Task: estimate the hybrid DFT (HSE06) result for a W–Mg defect pair (W_Hf–Mg_Hf) in baddeleyite-type HfO2 (charge +1, spin 1/2, about C1 symmetry, nucleus: Hf with 7 O at 2.04 to 2.24 Å, 2.24 Å from the atom with the most spin) (remark: this charge is never the stable one; the isotropic part lacks core polarization).
Answer: principal ¹⁷⁷Hf hyperfine value (smallest in size) -13.5 MHz, principal ¹⁷⁷Hf hyperfine value (middle in size) -14.3 MHz and principal ¹⁷⁷Hf hyperfine value (largest in size) -15.9 MHz